Simulation summary

PBE run on beta-quartz GeO2 (space group P6222) finished: CBM effective mass = 0.38 mₑ